Simulation summary

[LAK + Boltzmann transport with a constant mean free path] molybdenum, r2SCAN structure (remark: not checked against measurements): orbital contribution to the transverse MR ratio (3-axis avg., B·λ = 100 T·nm) = 0.69 %, orbital contribution to the transverse MR ratio (3-axis avg., B·λ = 1000 T·nm) = 26 %, orbital LMR at B × MFP = 100 T nm (mean of three axes) = 0.052 %, orbital LMR at B × MFP = 1000 T nm (mean of three axes) = 1.2 %
[r²SCAN] amorphous InGaZnO4 with a low mass density of 4.75 g cm⁻³, Ga atom (bonded to 4 O; 3.44 Å from the defect) at interstitial H (charge +1; as a hydroxyl; nearest metals Zn at 2.4 Å, Zn at 2.4 Å, Ga at 2.7 Å, In at 2.9 Å and Zn at 3.4 Å) (remark: not checked against measurements; a learned potential made the glass; without the cell's charged background, about 0.2 eV higher per unit of positive charge; with the core hole its sign may differ): Ga 1s binding energy shift in the initial-state approximation, relative to the Ga mean in the pristine film = 0.00 eV, ΔEB(Ga 1s, initial state) with respect to the same site in the defect-free cell = 0.12 eV